Computed values

Si₂N dangling-bond center near the Si(001)–Si3N4 interface after H addition, 3.1 Å into the a-Si3N4 from interface 1 by HISS (remark: one site in one model; a lower structure may be missing; not checked against measurements) => detachment energy of hydrogen as a free atom, with the charge state staying at 0 4.79 eV, BE relative to gas-phase atomic H (E_F − E_V = 0 in Si, positive = favorable binding) 4.79 eV, hydrogen binding energy referenced to the free atom for a Fermi level in the middle of the silicon band gap (positive when bound) 4.22 eV, binding energy relative to an isolated H atom with the Fermi level at the Si conduction band minimum (positive = bound) 3.52 eV
near-interfacial B_Si defect with H incorporated in SiO2-on-Si(001), located in Si, interface 1 at a distance of 3.7 Å by HISS (remark: one site in one model; the passivant doesn't stay bonded at the defect; its depth differs with its charge; not checked against measurements) => detachment energy of hydrogen as a free atom, with the charge state staying at -1 1.09 eV
V_O–H complex near the a-Al2O3/a-InGaZnO4 interface, 2.4 Å into the a-InGaZnO4 from interface 1 by r2SCAN (remark: one site in one model; a nearby site is lower; a lower state of another sort isn't counted; a lower structure may be missing; the passivant doesn't stay bonded at the defect; its depth differs with its charge; not checked against measurements) => detachment energy of hydrogen as a free atom, with the charge state staying at +2 1.28 eV
Ga-site Al with added H close to the a-HfO2/a-InGa3Zn2O8 interface, 1.1 Å into the a-InGa3Zn2O8 from interface 1 by HISS (remark: one site in one model; not checked against measurements) => hydrogen binding energy (positive when bound, relative to the free atom) for E_F at the top of the valence band of amorphous InGa3Zn2O8 6.47 eV, energy required to remove the H atom to a free atom, with the Fermi level at midgap of amorphous InGa3Zn2O8 4.57 eV, binding energy with respect to atomic H (positive = exothermic binding) at E_F = E_C of amorphous InGa3Zn2O8 2.66 eV
Si dangling bond (backed by two Si and one Ge) with added H near the interface of HfO2/SiO2 on Si0.75Ge0.25(001) strained to Si, interface 1 (upper (001) face of Si0.75Ge0.25 under SiO2), 0.5 Å into Si0.75Ge0.25 by HISS (remark: one site in one model; a lower structure may be missing; the same calculation in HSE06 missed its lab check) => detachment energy of hydrogen as a free atom, with the charge state staying at 0 3.52 eV, energy released on binding a free H atom when E_F lies at the top of the Si0.75Ge0.25 valence band 3.52 eV, hydrogen binding energy referenced to the isolated atom (Fermi energy at the center of the Si0.75Ge0.25 bandgap, positive if favorable) 3.52 eV, binding energy relative to an isolated H atom with the Fermi level at the conduction band minimum of Si0.75Ge0.25 (positive = bound) 3.24 eV
an O vacancy with added H near the interface of amorphous HfO2 on amorphous InGaZn4O7, 1.8 Å into the amorphous InGaZn4O7 from interface 1 by r2SCAN (remark: one site in one model; a lower structure may be missing; the passivant doesn't stay bonded at the defect; not checked against measurements) => hydrogen binding energy (positive when bound, relative to the free atom) for E_F at the top of the valence band of amorphous InGaZn4O7 4.28 eV, energy required to remove the H atom to a free atom, with the Fermi level at midgap of amorphous InGaZn4O7 3.62 eV, binding energy with respect to atomic H (positive = exothermic binding) at E_F = E_C of amorphous InGaZn4O7 2.96 eV
V_O–H complex near the a-HfO2/a-InGaZnO4 interface, 5.7 Å into the a-HfO2 from interface 1 by HISS (remark: one site in one model; a lower structure may be missing; the passivant doesn't stay bonded at the defect; includes a wider rearrangement of the stack; not checked against measurements) => hydrogen binding energy (positive when bound, relative to the free atom) for E_F at the top of the valence band of amorphous InGaZnO4 6.59 eV, energy required to remove the H atom to a free atom, with the Fermi level at midgap of amorphous InGaZnO4 4.81 eV, binding energy with respect to atomic H (positive = exothermic binding) at E_F = E_C of amorphous InGaZnO4 3.04 eV
an O vacancy with added H near the interface of amorphous SiO2 on amorphous InGaZnO4, 3.3 Å into the amorphous InGaZnO4 from interface 1 by HSE06 (remark: one site in one model; includes a wider rearrangement of the stack; not checked against measurements) => detachment energy of hydrogen as a free atom, with the charge state staying at +1 2.74 eV
Si dangling bond (backed by two Si and one Ge) with added H near the interface of SiO2 on Si0.75Ge0.25(110) strained to Si, 0.9 angstroms inside the Si0.75Ge0.25 from interface 2 by HISS (remark: one site in one model; a lower structure may be missing; the same calculation in HSE06 missed its lab check) => detachment energy of hydrogen as a free atom, with the charge state staying at 0 3.39 eV, energy released on binding a free H atom when E_F lies at the top of the Si0.75Ge0.25 valence band 3.36 eV, hydrogen binding energy referenced to the isolated atom (Fermi energy at the center of the Si0.75Ge0.25 bandgap, positive if favorable) 3.39 eV, binding energy relative to an isolated H atom with the Fermi level at the conduction band minimum of Si0.75Ge0.25 (positive = bound) 3.39 eV
Si dangling bond (backed by two Si and one O) with added H near the interface of HfO2/SiO2 on Si(001), 0.5 Å deep in Si, interface 4, bottom Si(001)/SiO2 interface by HISS (remark: one site in one model; a lower structure may be missing; the same calculation in HSE06 missed its lab check) => detachment energy of hydrogen as a free atom, with the charge state staying at 0 3.70 eV, BE relative to gas-phase atomic H (E_F − E_V = 0 in Si, positive = favorable binding) 3.35 eV, hydrogen binding energy referenced to the free atom for a Fermi level in the middle of the silicon band gap (positive when bound) 3.70 eV, binding energy relative to an isolated H atom with the Fermi level at the Si conduction band minimum (positive = bound) 3.70 eV
V_O–H complex near the a-Al2O3/a-InGa3Zn2O8 interface, 4.9 Å into the a-InGa3Zn2O8 from interface 1 by HSE06 (remark: one site in one model; a lower structure may be missing; the passivant doesn't stay bonded at the defect; includes a wider rearrangement of the stack; its depth differs with its charge; not checked against measurements) => hydrogen binding energy (positive when bound, relative to the free atom) for E_F at the top of the valence band of amorphous InGa3Zn2O8 5.62 eV, energy required to remove the H atom to a free atom, with the Fermi level at midgap of amorphous InGa3Zn2O8 4.19 eV
V_O–H complex near the a-HfO2/a-In2O3 interface, 5.4 Å into the a-HfO2 from interface 1 by r2SCAN (remark: one site in one model; not checked against measurements) => detachment energy of hydrogen as a free atom, with the charge state staying at +1 3.85 eV
O vacancy with added H near the interface of amorphous Al2O3 on β-Ga2O3(-201), 1.1 Å into the a-Al2O3 from interface 1 by HSE06 (remark: one site in one model; a lower structure may be missing; the passivant doesn't stay bonded at the defect; a nearby site is lower; a lower state of another sort isn't counted; not checked against measurements) => binding energy (positive if bound) relative to a free H atom (Fermi level at the VBM of β-Ga2O3) 5.28 eV, binding energy (positive if bound) relative to a free H atom (Fermi level at mid-gap of β-Ga2O3) 3.18 eV
V_O–H complex near the a-Al2O3/a-In3GaZn2O8 interface, 2.6 Å into the a-In3GaZn2O8 from interface 1 by HSE06 (remark: one site in one model; the defect moves or rebonds away from this site; a lower structure may be missing; the passivant doesn't stay bonded at the defect; not checked against measurements) => detachment energy of hydrogen as a free atom, with the charge state staying at +2 2.49 eV
O-site N with added H close to the a-Al2O3/a-InGaZn4O7 interface, 6.4 Å into the a-InGaZn4O7 from interface 1 by HSE06 (remark: one site in one model; includes a wider rearrangement of the stack; its depth differs with its charge; not checked against measurements) => detachment energy of hydrogen as a free atom, with the charge state staying at +3 3.97 eV, energy required to remove the H atom to a free atom, with the Fermi level at midgap of amorphous InGaZn4O7 3.94 eV
a Si dangling bond (backed by two C and one N) with added H near the interface of nitrided SiO2 on 4H-SiC(11-20), 0.7 Å into the 4H-SiC from interface 2 by HISS (remark: one site in one model; a lower structure may be missing; the same calculation in HSE06 missed its lab check) => detachment energy of hydrogen as a free atom, with the charge state staying at 0 3.99 eV, energy required to remove the bound H as a free atom when the Fermi level lies at the 4H-SiC valence band maximum (VBM) 2.33 eV, H binding energy E_b (free-atom reference, positive if bound, E_F at 4H-SiC midgap) 3.99 eV, energy released on binding a free H atom with the Fermi level at the bottom of the 4H-SiC conduction band 3.55 eV
Ge dangling bond (backed by two Si and one Ge) with added H near the interface of SiO2 on relaxed Si0.25Ge0.75(001), 1.4 angstroms inside the Si0.25Ge0.75 from interface 1 by HISS (remark: one site in one model; a lower structure may be missing; the same calculation in HSE06 missed its lab check) => detachment energy of hydrogen as a free atom, with the charge state staying at 0 3.16 eV, energy released on binding a free H atom when E_F lies at the top of the Si0.25Ge0.75 valence band 3.10 eV, hydrogen binding energy referenced to the isolated atom (Fermi energy at the center of the Si0.25Ge0.75 bandgap, positive if favorable) 3.16 eV, binding energy relative to an isolated H atom with the Fermi level at the conduction band minimum of Si0.25Ge0.75 (positive = bound) 2.82 eV
complex of hydrogen with a Si dangling bond (back-bonded to 2 Si + 1 O) in the near-interface region of HfO2 on Si(001), 0.6 Å deep in Si, interface 2, bottom Si(001)/HfO2 interface by HISS (remark: one site in one model; a lower structure may be missing; the same calculation in HSE06 missed its lab check) => detachment energy of hydrogen as a free atom, with the charge state staying at 0 3.65 eV, BE relative to gas-phase atomic H (E_F − E_V = 0 in Si, positive = favorable binding) 3.18 eV, hydrogen binding energy referenced to the free atom for a Fermi level in the middle of the silicon band gap (positive when bound) 3.65 eV, binding energy relative to an isolated H atom with the Fermi level at the Si conduction band minimum (positive = bound) 3.58 eV
In-site Sn with added H close to the a-HfO2/a-In3GaZn2O8 interface, 6.6 Å into the a-In3GaZn2O8 from interface 1 by HSE06 (remark: one site in one model; not checked against measurements) => hydrogen binding energy (positive when bound, relative to the free atom) for E_F at the top of the valence band of amorphous In3GaZn2O8 5.12 eV, energy required to remove the H atom to a free atom, with the Fermi level at midgap of amorphous In3GaZn2O8 3.98 eV, binding energy with respect to atomic H (positive = exothermic binding) at E_F = E_C of amorphous In3GaZn2O8 2.85 eV
N_O-H complex near the amorphous Al2O3/bixbyite In2O3(001) interface, 0.1 Å away from interface 1, within the bixbyite In2O3 by HISS (remark: one site in one model; includes a wider rearrangement of the stack; the passivant doesn't stay bonded at the defect; not checked against measurements) => detachment energy of hydrogen as a free atom, with the charge state staying at +3 3.76 eV, detachment energy of hydrogen as a free atom, with the charge state staying at +2 3.71 eV, detachment energy of hydrogen as a free atom, with the charge state staying at +1 4.42 eV, hydrogen binding energy relative to the gas-phase atom (Fermi level at the valence-band maximum of In2O3 in the bixbyite structure, positive if favourable) 5.48 eV
N dangling bond (backed by three Ga) with added H near the interface of Si3N4 on the polar faces of Al0.25Ga0.75N, 1.0 Å inside Al0.25Ga0.75N from interface 2, Si3N4/Al0.25Ga0.75N on the (000-1) N face by HISS (remark: one site in one model; a lower structure may be missing; not checked against measurements) => detachment energy of hydrogen as a free atom, with the charge state staying at 0 4.82 eV, energy released on binding a free H atom when E_F lies at the top of the Al0.25Ga0.75N valence band 4.82 eV, hydrogen binding energy referenced to the isolated atom (Fermi energy at the center of the Al0.25Ga0.75N bandgap, positive if favorable) 4.53 eV, binding energy relative to an isolated H atom with the Fermi level at the conduction band minimum of Al0.25Ga0.75N (positive = bound) 2.23 eV
N dangling bond (backed by two Si) with added H near the interface of SiO2 on Si3N4 (model 2), 1.2 Å into the a-Si3N4 from interface 2 by r2SCAN (remark: one site in one model; a lower structure may be missing; not checked against measurements) => detachment energy of hydrogen as a free atom, with the charge state staying at +1 3.35 eV, detachment energy of hydrogen as a free atom, with the charge state staying at 0 4.95 eV, hydrogen binding energy (positive when bound, relative to the free atom) for E_F at the top of the valence band of amorphous Si3N4 4.95 eV, energy required to remove the H atom to a free atom, with the Fermi level at midgap of amorphous Si3N4 4.18 eV, binding energy with respect to atomic H (positive = exothermic binding) at E_F = E_C of amorphous Si3N4 2.41 eV
Si(001) surface covered with Si4O5N2, Si dangling bond (backed by three Si, a model of the Pb1 centre) with added H near the interface, located in Si, interface 2 at a distance of 1.1 Å by HSE06 (remark: one site in one model; a lower structure may be missing; this method missed its lab check) => detachment energy of hydrogen as a free atom, with the charge state staying at 0 3.33 eV, BE relative to gas-phase atomic H (E_F − E_V = 0 in Si, positive = favorable binding) 3.20 eV, hydrogen binding energy referenced to the free atom for a Fermi level in the middle of the silicon band gap (positive when bound) 3.33 eV, binding energy relative to an isolated H atom with the Fermi level at the Si conduction band minimum (positive = bound) 3.33 eV
N vacancy with added H near the interface of pseudomorphic Al0.25Ga0.75N on GaN(0001), 1.6 Å inside GaN from interface 1, Al0.25Ga0.75N/GaN on the (0001) Ga face by HSE06 (remark: one site in one model; its depth differs with its charge; not checked against measurements) => detachment energy of hydrogen as a free atom, with the charge state staying at +1 1.21 eV